1. Ca2Cu3NiAs4 (#115), Cu(Ca)^{0}, 30 atoms per supercell: r²SCAN+SOC DOS within ~0.4 eV of E_F 0.394 states/eV per atom
2. CsAcS2 (#166): HSE06 calculated energy band gap 3.59 eV
3. Ni2H (P-3m1), (10-11) surface, 9.6 Å film: PBEsol DOS within ~0.2 eV of E_F 1.366 states/eV per atom, near-E_F spin polarization -61.11 %, maximum local spin moment 0.432 Bohr magnetons
4. Pt2AgS4 (#10): PBEsol calculated max. energy gap near E_F 0.268 eV, calculated HOMO-LUMO energy gap ΔE_HL 0.268 eV